Within PBEsol, Zn2CuBa [Cmcm] is found to have a cell volume per atom of 21.8 A^3/atom. Within PBEsol, NbBaSr2O6 [C2/m] is found to have an enthalpy of formation of -2.67 eV atom⁻¹. AlInHf4 [Cmmm] was studied in HSE06, where its calculated electronic band gap equals 0.00 eV. Within r²SCAN, Ni4Pd3 [Immm] is found to have an electronic density of states near the Fermi level (within about 0.2 eV) of 1.238 states/eV per atom, a spin polarization P close to the Fermi level of -81.67 % and a largest atomic spin magnetic moment of 0.886 Bohr magnetons. Within evGW0@r²SCAN, C5H10N2O5 [C2/c] is found to have a calculated smallest valence-to-conduction band gap at the same k-point of 8.746 eV. MnCuS2 [P63/mmc] was studied in PBEsol+SOC, where its magnetization M equals 0.52 Bohr magnetons per atom. Within SevenNet-0 (machine-learned potential), FeTi4 [I4/m] is found to have a cell volume per atom of 15.4 A^3/atom. Within HSE06, Zr2Ti4FeAs2 [Amm2] is found to have an electronic density of states near the Fermi level (within about 0.2 eV) of 0.633 states/eV per atom. Within r²SCAN, CuCoSb3 [P63mc] is found to have a crystal density of 8.024 g cm⁻³, a ⟨dNN⟩ of 2.640 Å, a unit-cell edge length a of 4.229 Å, a length of lattice vector c of 13.03 Å and a first-shell ⟨d⟩ at the Sb site of 2.703 Å. Within LDA, In2CaSb [P4/mmm] is found to have a cell volume per atom of 25.0 A^3/atom. Hf3GeO8 [I-42m] was studied in r²SCAN, where its B0 equals 230 GPa. Within PBEsol, Ti2Fe2Rh2SiAl [P-4m2] is found to have a cell volume per atom of 12.6 A^3/atom. CoPtFeMn [Imm2] (-2.4% uniaxial strain along [100]) was studied in PBEsol, where its calculated electronic band gap equals 0.00 eV. In2Te [Cmcm] (at 2 GPa) was studied in HLE17, where its electronic density of states near the Fermi level (within about 0.2 eV) equals 0.337 states/eV per atom. Within HSE06, La5Ag4Cd [P4/mmm] is found to have a calculated electronic band gap of 0.00 eV. Ga2Ta2Fe [P4/mbm] was studied in r²SCAN, where its cell volume per atom equals 15.5 A^3/atom.